{"formula": "ScZr2Ni4Ge2Si2", "sg": "Immm", "xc": "r²SCAN", "absorption of a small sphere in water (400 to 700 nm) [μm²/μm³]": 12, "absorption of a small sphere in water (700 to 1350 nm) [μm²/μm³]": 4.0}
{"formula": "Ni5InSb", "sg": "P4/mmm", "xc": "r²SCAN", "absorption of a small sphere in water (400 to 700 nm) [μm²/μm³]": 23, "absorption of a small sphere in water (700 to 1350 nm) [μm²/μm³]": 3.4}
{"formula": "Sn3SeS3", "sg": "Cmcm", "xc": "r2SCAN+rVV10", "absorption of a small sphere in water (400 to 700 nm) [μm²/μm³]": 9.9, "absorption of a small sphere in water (700 to 1350 nm) [μm²/μm³]": 9.3}
{"formula": "Ta4W3Al", "sg": "Pmmm", "xc": "r²SCAN", "absorption of a small sphere in water (400 to 700 nm) [μm²/μm³]": 11, "absorption of a small sphere in water (700 to 1350 nm) [μm²/μm³]": 3.5}
{"formula": "Ca2CuSi3", "sg": "Fmmm", "xc": "r²SCAN", "absorption of a small sphere in water (400 to 700 nm) [μm²/μm³]": 11, "absorption of a small sphere in water (700 to 1350 nm) [μm²/μm³]": 6.1}
{"formula": "Mg3Sn5", "sg": "Cmmm", "xc": "r²SCAN", "absorption of a small sphere in water (400 to 700 nm) [μm²/μm³]": 7.7, "absorption of a small sphere in water (700 to 1350 nm) [μm²/μm³]": 1.6}
{"formula": "CaAg3In2", "sg": "P63/mmc", "xc": "r²SCAN", "absorption of a small sphere in water (400 to 700 nm) [μm²/μm³]": 13, "absorption of a small sphere in water (700 to 1350 nm) [μm²/μm³]": 4.6}
{"formula": "Sr6IrPt", "sg": "Amm2", "xc": "r2SCAN+rVV10", "absorption of a small sphere in water (400 to 700 nm) [μm²/μm³]": 34, "absorption of a small sphere in water (700 to 1350 nm) [μm²/μm³]": 8.4}
{"formula": "Ba2MgSn3", "sg": "Cm", "xc": "r²SCAN", "absorption of a small sphere in water (400 to 700 nm) [μm²/μm³]": 13, "absorption of a small sphere in water (700 to 1350 nm) [μm²/μm³]": 4.8}
{"formula": "Pd3InO6", "sg": "Cmmm", "xc": "r²SCAN", "absorption of a small sphere in water (400 to 700 nm) [μm²/μm³]": 13, "absorption of a small sphere in water (700 to 1350 nm) [μm²/μm³]": 3.1}
{"formula": "ZrTa2", "sg": "P63/mmc", "xc": "r²SCAN", "absorption of a small sphere in water (400 to 700 nm) [μm²/μm³]": 10, "absorption of a small sphere in water (700 to 1350 nm) [μm²/μm³]": 4.4}
{"formula": "Ta4NbRu", "sg": "Cmmm", "xc": "r²SCAN", "absorption of a small sphere in water (400 to 700 nm) [μm²/μm³]": 9.7, "absorption of a small sphere in water (700 to 1350 nm) [μm²/μm³]": 4.1}